Crystal	Space group	System	Method	Remark	Result
Cd4TeSe3	P-43m	-	DFT-r2SCAN	-	highest phonon frequency at q = 0 for the cell used in the calculation 174.5 cm^-1; ΔE_mix vs. F-43m CdTe and F-43m CdSe 11.37 meV per atom
Li2Tl2STe2Se	C2	-	optB88-vdW	-	highest phonon frequency at q = 0 for the cell used in the calculation 370.2 cm^-1; ΔE_mix vs. C2 Li2Tl2STe3 and C2 Li2Tl2SSe3 3.028 meV per atom
CoNiF2Br2	Pm	-	r²SCAN+rVV10	-	highest phonon frequency at q = 0 for the cell used in the calculation 388.4 cm^-1; largest atomic spin magnetic moment 2.607 μ_B; ΔE_mix vs. P21/m CoFBr and P21/m NiFBr 4.163 meV per atom
Mg2HgZnTeS3	Cm	-	vdW-DF2	-	highest phonon frequency at q = 0 for the cell used in the calculation 313.2 cm^-1; ΔE_mix vs. I-42m Mg2HgZnS4 and I-42m Mg2HgZnTe4 26.12 meV per atom
ZnHgIn2F10	P-1	-	DFT-HSE06	-	highest phonon frequency at q = 0 for the cell used in the calculation 551.9 cm^-1
K2CuAs	Cmcm	-	optB88-vdW	-	highest phonon frequency at q = 0 for the cell used in the calculation 262.7 cm^-1
Ca2FeO3	Immm	-	DFT-PBEsol	not the ground state; doubtful: it relaxed to a cell whose proportions differ from the given one's by over 8%	highest phonon frequency at q = 0 for the cell used in the calculation 502.1 cm^-1; largest atomic spin magnetic moment 3.422 μ_B
Rb5TlC2O6F2	Pm	-	DFT-r2SCAN	-	highest phonon frequency at q = 0 for the cell used in the calculation 1435 cm^-1
Ba2MgZnGe2	P-4m2	-	SevenNet-l3i5 (machine-learned potential)	-	highest phonon frequency at q = 0 for the cell used in the calculation 204.9 cm^-1; ΔE_mix vs. P4/nmm BaMgGe and P4/nmm BaZnGe 8.170 meV per atom
high-pressure δ-divanadium pentoxide	-	-	DFT-PBEsol	-	highest phonon frequency at q = 0 for the cell used in the calculation 944.0 cm^-1
ScClI2	Cm	-	HSE06+D3(BJ)	-	highest phonon frequency at q = 0 for the cell used in the calculation 436.3 cm^-1
YGaO2S	P4mm	-	DFT-r2SCAN	-	highest phonon frequency at q = 0 for the cell used in the calculation 658.1 cm^-1
Na4ZnAsP	R3m	-	DFT-HSE06	-	highest phonon frequency at q = 0 for the cell used in the calculation 397.5 cm^-1; ΔE_mix vs. R-3m Na4ZnAs2 and R-3m Na4ZnP2 1.534 meV per atom
RbScZnCl6	P312	-	DFT-r2SCAN	-	highest phonon frequency at q = 0 for the cell used in the calculation 322.4 cm^-1
Ba2ZrSnO6	Fm-3m	-	DFT-r2SCAN	-	highest phonon frequency at q = 0 for the cell used in the calculation 776.1 cm^-1
MoWO6	P4/n	-	DFT-HSE06	-	highest phonon frequency at q = 0 for the cell used in the calculation 1090 cm^-1
corundum-type V2O3	R-3c	-	PET-OMat-S (machine-learned potential)	doubtful: the result may have an error that comes from the set-up or the analysis	highest phonon frequency at q = 0 for the cell used in the calculation 657.1 cm^-1
BaIn2TeSe3	C2	-	DFT-HSE06	-	highest phonon frequency at q = 0 for the cell used in the calculation 232.9 cm^-1; ΔE_mix vs. I422 BaIn2Te4 and I422 BaIn2Se4 10.61 meV per atom
TiCoNiZn	F222	-	DFT-PBEsol	-	highest phonon frequency at q = 0 for the cell used in the calculation 311.9 cm^-1
Zn3CdSe4	Amm2	-	SevenNet-0 (machine-learned potential)	-	highest phonon frequency at q = 0 for the cell used in the calculation 205.8 cm^-1; ΔE_mix vs. P42/mnm CdSe and P42/mnm ZnSe 11.50 meV per atom
Hg3ZnSeS2Te	Cm	-	optPBE-vdW	-	highest phonon frequency at q = 0 for the cell used in the calculation 259.6 cm^-1; ΔE_mix vs. R3m Hg3ZnS3Te and R3m Hg3ZnSe3Te 2.272 meV per atom
SnPb3STe2Se	Pm	-	PET-OMat-S (machine-learned potential)	-	highest phonon frequency at q = 0 for the cell used in the calculation 190.9 cm^-1; ΔE_mix vs. Pmm2 SnPb3STe3 and Pmm2 SnPb3SSe3 2.850 meV per atom
SrH2Se2	C2/m	-	PET-MAD-S 1.6+D3(BJ) (machine-learned potential)	-	highest phonon frequency at q = 0 for the cell used in the calculation 2454 cm^-1
YIn3Sc4Te4	I4mm	-	PET-OMAD-S (machine-learned potential)	-	highest phonon frequency at q = 0 for the cell used in the calculation 257.1 cm^-1
MgYCuAs2	Cm	-	DFT-PBEsol	-	highest phonon frequency at q = 0 for the cell used in the calculation 319.5 cm^-1
I2Cl	C2	-	rVV10	-	highest phonon frequency at q = 0 for the cell used in the calculation 230.8 cm^-1
KNaC2N2	C2/c	-	DFT-r2SCAN	-	highest phonon frequency at q = 0 for the cell used in the calculation 2146 cm^-1
Cs2CaTeS	Ima2	-	PET-OMat-S (machine-learned potential)	-	highest phonon frequency at q = 0 for the cell used in the calculation 275.1 cm^-1
ditantalum pentoxide	Pmmn	biaxially strained by +3% in the (001) plane	DFT-PBEsol	-	highest phonon frequency at q = 0 for the cell used in the calculation 871.5 cm^-1; strain-induced change in total energy 39.79 meV per atom; direction-averaged in-plane stress σip (positive for tension) 14.64 GPa
Ti3MoNi2	P4/mmm	-	EAM (force field)	doubtful: it relaxed to a cell whose proportions differ from the given one's by over 8%	highest phonon frequency at q = 0 for the cell used in the calculation 291.5 cm^-1
Fr2KBr3	P-3m1	-	DFT-r2SCAN	-	highest phonon frequency at q = 0 for the cell used in the calculation 121.9 cm^-1
NbVF6	I4/mmm	ε_[110] = +1%, uniaxial	CHGNet 0.3.0 (machine-learned potential)	doubtful	highest phonon frequency at q = 0 for the cell used in the calculation 460.9 cm^-1; strain-induced change in total energy 0.792 meV per atom; uniaxial tensile stress (negative in compression) 1.507 GPa